Q: What does r2SCAN+rVV10 give for the band of the skeletal bend at CH bonded to two C and O (mixed with the skeletal bend at Hf bonded to five O; rock of CH3 bonded to C; the higher in wavenumber of 2 such; 4 modes per cell) at the reacting site after the step O-H* + Hf(OiPr)4 → O-Hf(OiPr)3* + iPrOH on hydroxylated (101) face of α-cristobalite SiO<sub>2</sub> with 4.9 OH nm⁻² present as single silanols (A<sub>cell</sub> = 1.6 nm²) (remark: such values missed their lab check in r2SCAN+rVV10; the product may have lower forms)?
A: The intensity-weighted band center in the harmonic approximation is 465 cm-1 and the harmonic vibrational frequency upon H-to-D isotopic substitution is 414 cm-1.

Task: estimate the r2SCAN on HSE06 geometries result for a substitutional Sr impurity at the Hf site adjacent to a substitutional Ta impurity at the Hf site in HZO [#7] (polar orthorhombic phase, Hf and Zr in alternate (001) planes, charge -2, spin 1/2, about C1 symmetry, nucleus: O with 1 Ta at 2.02 Å, 2 Zr at 2.09 to 2.19 Å and 1 Sr at 2.48 Å, 2.02 Å from the atom with the most spin) (remark: in a test radical the isotropic part was over 25% off the all-electron value).
Answer: ¹⁷O hyperfine coupling (A<sub>xx</sub> + A<sub>yy</sub> + A<sub>zz</sub>)/3 0.65 MHz and uniaxial hyperfine constant b of the oxygen-17 nucleus (A∥ = a + 2b) -2.07 MHz

Q: What does HSE06//r2SCAN+rVV10 give for the reaction NH2(surface) + HBr(g) → Br(surface) + NH3(g) on AlN(10-10):NH<sub>2</sub>,H (one NH<sub>2</sub> per top Al, one H per top N) with 1.1 NH<sub>2</sub> nm⁻² → Br (A = 0.93 nm² per surface cell) (remark: not checked against measurements)?
A: The ΔE<sub>r</sub> averaged over coverage from 0 to this value is -0.96 eV.

Task: estimate the PBEsol on r2SCAN geometries result for an extra Ca atom in amorphous In2O3 (charge +2, Fermi level at mid-gap, mean over cells' lowest sites) (remark: not checked against measurements; a learned potential made the glass).
Answer: formation energy in the Ca-rich limit (bulk Ca reference) -5.80 eV and insertion energy relative to an isolated Ca atom -7.90 eV

Task: estimate the BEEF-vdW on rev-vdW-DF2 geometries result for an ordered monolayer of the sulfonic acid C12H26O3S (R-SO3H → RSO3* + H*, R = dodecyl, H* on a surface anion) on bare tetragonal SrTiO3(001), TiO2-ended (3.3 molecules per nm², 1 per cell) (remark: not checked against measurements).
Answer: per-molecule reaction energy ΔE<sub>r</sub> (from the uncoated surface and gaseous reactant, ΔE<sub>r</sub> < 0 favorable) -3.11 eV

Q: What does HSE06 give for a substitutional In impurity at the Hf site adjacent to a substitutional Ta impurity at the Hf site in monoclinic hafnium oxide [#14] (charge +1, spin 1/2, about C1 symmetry, nucleus: O with 3 Hf at 2.04 to 2.19 Å, 2.7 Å from the atom with the most spin)?
A: The ¹⁷O A-tensor eigenvalue of smallest magnitude is -0.47 MHz, the ¹⁷O principal hyperfine coupling constant (middle by magnitude) is -0.95 MHz, the ¹⁷O HFC principal value A<sub>ii</sub> (greatest in magnitude) is -32.9 MHz and the core-polarization contribution to the ¹⁷O isotropic hyperfine coupling constant is 9.01 MHz.

Q: What does r²SCAN give for interstitial F in amorphous Ga-Zn oxide (Ga:Zn = 5:1) (at a site where it rests at charge -1 as a fluoride ion, with F bonded to Ga at 1.96 Å, Ga at 2.03 Å, Fermi level at the conduction band minimum, against ½F2) (remark: a learned potential made the glass; not checked against measurements; one site in one model; includes a lasting rearrangement of the glass)?
A: The E<sub>f</sub> (q = -1) is -3.36 eV.

Q: What does HSE06 give for a substitutional Ga impurity at the In site adjacent to an In-site vacancy in c-indium oxide (global-minimum configuration found for each charge state) (remark: a charge isn't stable at this strain; not checked against measurements)?
A: The formation energy relative to the unstrained crystal at +1.5% hydrostatic volume strain, charge -1, Fermi energy at the valence band edge is 112 meV.